DFT results

The reaction Hf(OCH3)3* + F* + CH3OH(g) → Hf(OCH3)4* + HF(g) at the added Hf atom (originally bonded to 6 F) on (100) surface of HfF4 with one extra HfF4 unit (lateral cell area of 1.52 nm²) was studied in r2SCAN+rVV10 (remark: not checked against measurements), where its ligand-uptake reaction energy equals 0.39 eV.

The reaction Al* + F* + iPrOH(g) → Al(OiPr)* + HF(g) at a top Al atom (originally bonded to 3 F and 3 O) on fluorinated α-Al2O3(0001), with 10.2 F per nm² (in a rebuilt form of the surface, 1.37 nm² cell) was studied in ωB97M-V//r2SCAN+rVV10 (remark: not checked against measurements; the surface has many rebuilt forms, and lower ones may exist), where its ligand-uptake reaction energy equals -0.74 eV.

Within RPBE//r2SCAN+rVV10, the reaction Mg* + THF(g) → Mg(THF)* at a top Mg atom (originally bonded to 5 F) on MgF2(110) (1.58 nm² cell) (remark: not checked against measurements) is found to have a ligand-uptake reaction energy of -0.45 eV.

Within rev-vdW-DF2//r2SCAN+rVV10, the reaction Zr* + F* + H2(g) → ZrH* + HF(g) at a top Zr atom (originally bonded to 6 F) on amorphous ZrF4 (1.39 nm² cell) (remark: not checked against measurements; one site of one small amorphous model) is found to have a ligand-uptake reaction energy of 1.93 eV.

Within ωB97M-V//r2SCAN+rVV10, the reaction SnBr* + F* + SiBr4(g) → SnBr2* + SiFBr3(g) at a top Sn atom (originally bonded to 6 F) on SnF4(001) (1.65 nm² cell) (remark: not checked against measurements; a state may be metastable) is found to have a ligand-uptake reaction energy of 0.12 eV.

Within RPBE//r2SCAN+rVV10, the reaction Al* + F* + Al(CH3)3(g) → Al(CH3)* + AlF(CH3)2(g) at a top Al atom (originally bonded to 6 F) on α-AlF3(01-12) at the hexacoordinated surface site (lateral cell area of 1.92 nm²) (remark: not checked against measurements) is found to have a ligand-uptake reaction energy of 0.00 eV.

The reaction Ga(SCH3)2* + F* + CH3SH(g) → Ga(SCH3)3* + HF(g) at a top Ga atom (originally bonded to 5 F) on fivefold site on the (01-12) surface of GaF3 (lateral cell area of 2.01 nm²) was studied in HSE06-D3(BJ)//r2SCAN+rVV10 (remark: not checked against measurements; a state may be metastable), where its ligand-uptake reaction energy equals 0.52 eV.